gadolinium scandium vanadium oxide (GdScV2O8) (I-4m2)
functional: r2SCAN meta-GGA
electron mass (in the ab plane): 1.4 m_e
electron mass (along c): 0.95 m_e

Tl3PmSb2S6 (C2/m)
functional: r2SCAN+rVV10
electron mass (along [10−1]): 0.13 m_e
electron mass (at 7° from [101]): 0.34 m_e
electron mass (along b): 0.37 m_e

Ca4Ti3SnSi4O20 (P-1)
functional: r2SCAN meta-GGA
electron mass (at 18° from a): 3.5 m_e
electron mass (at 19° from the normal to the ac plane): 5.9 m_e

CuSnAsSe3 (P21/m)
functional: r2SCAN meta-GGA
electron mass (along b): 0.15 m_e
electron mass (at 5° from a): 0.37 m_e
electron mass (at 5° from the normal to the ab plane): 1.6 m_e

Ga2TaSbO8 (Cmmm)
functional: r2SCAN meta-GGA
electron mass (along c): 0.35 m_e
electron mass (along a): 0.83 m_e
electron mass (along b): 2.1 m_e

barium magnesium telluride (Ba2MgTe3) (Pnma)
functional: r2SCAN+rVV10
electron mass (along b): 0.29 m_e
electron mass (along a): 0.46 m_e
electron mass (along c): 0.67 m_e

K2ZrTeS2 (Cmcm)
functional: r2SCAN+rVV10
electron mass (along c): 0.30 m_e
electron mass (along a): 1.9 m_e
electron mass (along b): 4.8 m_e

copper chromium oxide (CuCrO2) (C2/m)
functional: r2SCAN+U
electron mass (at 9° from [10−1]): 0.72 m_e
electron mass (along [101]): 1.0 m_e
electron mass (along b): 1.4 m_e

calcium chromium americium oxide (CaCrAmO4) (P-1)
functional: r2SCAN+U
electron mass (at 2° from b): 9.6 m_e

olivine NaYbGeO4
functional: r2SCAN meta-GGA
electron mass (along b): 17 m_e

NiNF (P-3m1)
functional: r2SCAN+rVV10
electron mass (in the ab plane): 0.63 m_e
electron mass (along c): 5.2 m_e

potassium lithium neptunium sulfide (K2LiNp2S6) (C2/m)
functional: r2SCAN+rVV10
electron mass (along b): 1.8 m_e
electron mass (along a): 5.8 m_e

Co2MnV3(PO4)6 (P1)
functional: r2SCAN+U
electron mass (at 9° from c): 8.2 m_e
electron mass (at 14° from the normal to the bc plane): 23 m_e
electron mass (at 23° from [1−10]): 43 m_e

Y2Ge2O7 (P-1)
functional: r2SCAN meta-GGA
electron mass (at 15° from a): 0.46 m_e
electron mass (at 9° from the normal to the ab plane): 0.50 m_e
electron mass (at 13° from the normal to the ac plane): 0.54 m_e

BiHgTeI (P3m1)
functional: r2SCAN+rVV10
electron mass (in the ab plane): 0.22 m_e
electron mass (along c): 0.64 m_e

M-type HoTaO4
functional: r2SCAN meta-GGA
electron mass (at 7° from c): 1.1 m_e
electron mass (at 7° from the normal to the bc plane): 1.8 m_e
electron mass (along b): 2.2 m_e